Computed values

crystal; symmetry; theory; remark; result
bilayer with HfSe2 on top of PtSSe; -; r2SCAN+rVV10; -; "interface binding energy 14.4 meV/Å^2; separation between the two sheets 3.46 Å; potential step due to the interface dipole 0.0341 eV"
RbSmSe2(10-11) with a NdSe2(100) overlayer, coincidence cell 2; -; r2SCAN+rVV10; -; "work of separation W_sep 0.387 J m-2; shortest interfacial contact distance 2.91 Å; interface dipole potential step ΔV 1.64 eV"
AlInAs2(100) [zincblende (110)] on ScNiSb(110); -; r2SCAN+rVV10 with HSE06 band edges; -; "hole barrier from AlInAs2 into ScNiSb -1.22 eV; electron barrier from ScNiSb into AlInAs2 -0.178 eV"
hexagonal CaHg3; P6_3/mmc; r2SCAN; -; "shear modulus 9 GPa; E 26 GPa"
Ir(111)/BaWO4(001) (scheelite type) interface; -; r2SCAN+rVV10; this method failed a lab check: a work of adhesion's change between two substrates; "work of separation W_sep 0.750 J m-2; effective work of adhesion min(W_sep, 2γ_metal) 0.752 J m-2; angle of contact 138 deg"
SrMg2Sb2(10-11) contacted by Cu(111); -; r2SCAN+rVV10 with HSE06 band edges; this method failed a lab check: a barrier's change between two metals on one substrate; "barrier height Φ_Bn 0.440 eV; barrier height Φ_Bp 0.854 eV"
cubic CdS(110) on InGaP2(100) [zincblende (110)]; -; r2SCAN+rVV10 with HSE06 band edges; -; "hole barrier from CdS into InGaP2 -1.02 eV; electron barrier from InGaP2 into CdS -0.694 eV"
NaYS2(0001) on Mg3Sb2(0001); -; r2SCAN+rVV10 with HSE06 band edges; -; "hole barrier from NaYS2 into Mg3Sb2 -3.07 eV; electron barrier from Mg3Sb2 into NaYS2 -0.404 eV"